Computed values

| formula | space group | case | functional | remark | result | experimental value |
|---|---|---|---|---|---|---|
| scheelite-type NaCeMo$_{2}$O$_{8}$ | #82 | - | r2SCAN+U | - | calculated bandgap energy 1.30 eV | - |
| Hf8N5 | P-4m2 | - | Eliashberg theory (on r2SCAN's linear response, with PBEsol's spin-orbit correction) | - | electronic heat capacity coefficient calculated with r2SCAN, after any correction for spin-orbit interaction 18.72 mJ/(mol K²); superconducting transition temperature from anisotropic Eliashberg theory in r2SCAN, including any correction for spin-orbit coupling 3.1 K; λ 0.60; superconducting critical temperature T$_{c}$ from the isotropic Eliashberg equations 2.6 K; superconducting gap variation across the Fermi surface (r2SCAN, SOC-corrected where applicable) 64 %; London magnetic penetration depth of the defect-free crystal (r2SCAN plus any SOC correction) 76 nm | - |
| ordered Mg$_{0.25}$Cd$_{0.25}$Zn$_{0.5}$O | #31 | - | DFT-r2SCAN | - | crystal density 5.38 g/cc; ΔE vs. competing phases 51 meV per atom; crystal binding energy relative to isolated atoms 3.96 eV atom⁻¹ | - |
| FeIrO4 | P2/c | - | DFT-r2SCAN | - | shear elastic modulus 91 GPa; modulus of elasticity 236 GPa | - |
| Sc2SbS | Pnma | - | Ziman's formula (on r2SCAN's electron-phonon coupling, with PBEsol's spin-orbit correction) | - | phonon-limited (1/ρ)(dρ/dT) at T = 300 K 0.382 % per K | - |
| HgGeS | Pmmn | (011) surface | r2SCAN+rVV10 | - | surface energy 0.28 J/m2 | - |
| MgV$_{3}$O$_{9}$ | #15 | - | r2SCAN+U | - | calculated bandgap energy 0.10 eV | - |
| Heusler Ni2MnSn | Fm-3m | - | r2SCAN+DMFT at 600 K with a fixed double counting | - | change in resistivity ρ on lowering the assumed scattering rate from Γ to Γ/10 31 %; paramagnetic DMFT electronic thermal conductivity at 600 K 16.3 W m⁻¹ K⁻¹ | - |
| Ta$_{2}$NiB$_{2}$ | #127 | - | r2SCAN, from the optical spectrum | - | Drude plasma energy ħω_p 3.73 eV | - |
| (111)-oriented Fe$_{5}$B$_{6}$ surface | #65 | - | DFT-r2SCAN | - | E$_{vac}$ − E$_{F}$ 5.01 eV | - |
| MgZrO$_{3}$ | #161 | - | DFT-r2SCAN | - | E$_{f}$ -3.40 eV atom⁻¹ | - |
| AuAsSe | #29 | - | r2SCAN's bands fitted to HSE06's (with spin-orbit coupling) | - | bandgap of the input band structure (HSE06 with SOC) 0.79 eV | - |
| BaCuV$_{2}$O$_{7}$ | #62 | - | r2SCAN+U | - | shear elastic modulus 34 GPa; modulus of elasticity 91 GPa | - |
| Lu$_{2}$Sn$_{2}$O$_{7}$ | #227 | - | DFT-HSE06 | - | average volume per atom 12.4 Å³/atom | - |
| (11-21)-oriented YMgIn surface | #189 | - | DFT-r2SCAN | - | surface energy 1.09 J/m2 | - |
| Ta$_{6}$Fe$_{16}$Si$_{7}$ | #225 | - | DFT-PBEsol | - | crystal density 10.62 g/cc; ΔE vs. competing phases -47 meV per atom; total DOS at the Fermi energy 0.69 per eV per atom | - |
| MnV$_{2}$O$_{5}$ | #63 | - | DFT-HSE06 | - | calculated minimum direct band gap 3.52 eV | - |
| PbSbO2Cl | Cmcm | - | DFT-HSE06 | - | calculated bandgap energy 2.80 eV | - |
| antiperovskite Sc$_{3}$InC | #221 | - | r2SCAN, at 300 K with vibrations | - | equilibrium volume at 300 K (r2SCAN + phonons) 18.93 Å³/atom | - |
| (110)-oriented BaHg$_{2}$O$_{3}$ surface | #71 | - | DFT-r2SCAN | perhaps lowered by a distortion | surface energy 0.72 J/m2 | - |
| Sr$_{3}$Ta$_{4}$O$_{12}$ | #229 | - | r2SCAN, for the best-conducting or the mean polarisation | - | lowest plasmon energy for the electric field along the most conductive direction or averaged over directions 1.96 eV | - |
| (02-27)-oriented Y$_{5}$N$_{4}$ surface | #164 | - | DFT-r2SCAN | - | E$_{vac}$ − E$_{F}$ 2.44 eV | - |
| Th2Cu7Al3 | P2/m | - | DFT-r2SCAN | - | net magnetization 0.00 μB per atom | - |
| TlBSe$_{3}$ | #9 | - | r2SCAN+rVV10 | - | bulk modulus 27 GPa | - |
| Ga$_{2}$SiO$_{5}$ | #141 | - | DFT-HSE06 | - | calculated bandgap energy 5.62 eV | - |
| Ca$_{9}$Mg$_{4}$Ni | #194 | - | r2SCAN, for the best-conducting or the mean polarisation | - | lowest plasmon energy for the electric field along the most conductive direction or averaged over directions 9.33 eV | - |
| SrAg$_{2}$GeS$_{4}$ | #121 | - | a fit to the RPA's screening (on r2SCAN's bands) | - | range-separation parameter of the model dielectric function 1.27 Å⁻¹ | - |
| Tl$_{2}$Hg$_{3}$Te$_{4}$ | #15 | - | HSE06 with spin-orbit coupling where it matters, averaged at 300 K, over all directions | - | direction-averaged hole mass from HSE06 0.41 m0 | - |
| Ba$_{3}$O$_{2}$ | #109 | - | r2SCAN+rVV10 | - | average volume per atom 36.5 Å³/atom | - |
| (110)-oriented bcc Nb surface | - | - | DFT-r2SCAN | - | surface energy 2.21 J/m2 | Nb (Im-3m): mean surface energy = 2.1 J/m² (high temperature, near melting point) |
| Ti$_{2}$Ta$_{2}$C$_{3}$ | #12 | - | DFT-r2SCAN | - | bulk modulus 233 GPa | - |
| Fe$_{13}$Si$_{3}$ | #221 | - | DFT-PBEsol | - | mean current spin polarization ⟨P⟩ (e-ph scattering only) 21 %; phonon-limited current spin polarization P, maximized over direction 21 %; magnitude of the mean phonon-limited current spin polarization 21 %; phonon-limited resistivity along the most conductive direction at 300 K 30.82 μΩ-cm | - |